Simulation summary

K3BN2 (space group #14), neutral N vacancy defect (Vac(N)), N-rich / r²SCAN / defect formation energy: 3.1 eV
MnCoAl5 (space group #63), neutral Mn vacancy defect (Vac(Mn)), Mn-rich / r²SCAN / defect formation energy: 1.4 eV
Bi4ZnO9 (space group P2/c), neutral O vacancy, O-rich / r²SCAN / defect formation energy: 0.8 eV
rock-salt MgSe (space group #225), neutral Se vacancy defect (Vac(Se)), Se-rich / HSE / defect formation energy: 4.3 eV
K2Si4O9 (space group P-1), neutral O vacancy, O-rich / r²SCAN / defect formation energy: 5.4 eV
Ti4ON3 (space group Pm-3m), neutral Ti vacancy, Ti-rich / r²SCAN / defect formation energy: 1.4 eV
HoGaO3 (space group #62), neutral O vacancy defect (Vac(O)), O-rich / r²SCAN / defect formation energy: 5.9 eV
Cu2CdSnTeSe3 (space group #8), neutral Se vacancy defect (Vac(Se)), Se-rich / r²SCAN+rVV10 / defect formation energy: 1.8 eV
Ba7AgGa5Se15 (space group #159), neutral Se vacancy defect (Vac(Se)), Se-rich / r²SCAN+rVV10 / defect formation energy: 2.0 eV
BiCuPtS2 (space group #36), neutral S vacancy defect (Vac(S)), S-rich / r²SCAN / defect formation energy: 1.1 eV
AgHg2AlTe4 (space group #121), neutral Te vacancy defect (Vac(Te)), Te-rich / r²SCAN+rVV10 / defect formation energy: 1.8 eV
ScIn3S6 (space group #146), neutral In vacancy defect (Vac(In)), In-rich / r²SCAN+rVV10 / defect formation energy: 4.7 eV
BaYAgSe3 (space group Cmcm), neutral Se vacancy, Se-rich / HSE / defect formation energy: 2.8 eV
Li7O2BrCl2 (space group #139), neutral Li vacancy defect (Vac(Li)), Li-rich / r²SCAN / defect formation energy: 3.7 eV
Ag2HgGeTeSe3 (space group #8), neutral Ag vacancy defect (Vac(Ag)), Ag-rich / r²SCAN / defect formation energy: 0.5 eV
In4SnSe8 (space group I-4), neutral In vacancy, In-rich / r²SCAN+rVV10 / defect formation energy: 3.0 eV
Ti7NbN8 (space group #225), neutral N vacancy defect (Vac(N)), N-rich / r²SCAN / defect formation energy: 2.7 eV
CoGa2O4 (space group #227), neutral O vacancy defect (Vac(O)), O-rich / r²SCAN / defect formation energy: 5.4 eV
LaGaTe2 (space group #63), neutral Ga vacancy defect (Vac(Ga)), Ga-rich / r²SCAN+rVV10 / defect formation energy: 1.4 eV
pyrite-type ZnSe2, neutral Se vacancy defect (Vac(Se)), Se-rich / HSE / defect formation energy: 0.7 eV
NbFeSi2 (space group #55), neutral Fe vacancy defect (Vac(Fe)), Fe-rich / r²SCAN / defect formation energy: 1.3 eV
PrRh2Zn4 (space group I4/mmm), neutral Zn vacancy, Zn-rich / r²SCAN / defect formation energy: 0.3 eV
Y2GaSe (space group #63), neutral Ga vacancy defect (Vac(Ga)), Ga-rich / r²SCAN / defect formation energy: 2.6 eV
BiTaO4 (space group #52), neutral Bi vacancy defect (Vac(Bi)), Bi-rich / r²SCAN / defect formation energy: 6.8 eV
Ni2CrO2(BO3) (space group #55), neutral O vacancy defect (Vac(O)), O-rich / r²SCAN+U / defect formation energy: 5.1 eV
IrSbS (space group #29), neutral S vacancy defect (Vac(S)), S-rich / r²SCAN / defect formation energy: 3.7 eV
Hg4SeS3 (space group #31), neutral Hg vacancy defect (Vac(Hg)), Hg-rich / r²SCAN / defect formation energy: 1.9 eV
YHf5N6 (space group C2/m), neutral N vacancy, N-rich / r²SCAN / defect formation energy: 3.6 eV
KNa2BaFeTi3Si4O18 (space group P1), neutral O vacancy, O-rich / r²SCAN+U / defect formation energy: 2.8 eV
BiScO4 (space group #13), neutral Bi vacancy defect (Vac(Bi)), Bi-rich / r²SCAN / defect formation energy: 8.3 eV
LaSe2 (space group P21/c), neutral La vacancy, La-rich / r²SCAN+rVV10 / defect formation energy: 7.0 eV
diopside (CaMgSi2O6) (space group C2/c), neutral O vacancy, O-rich / r²SCAN / defect formation energy: 6.0 eV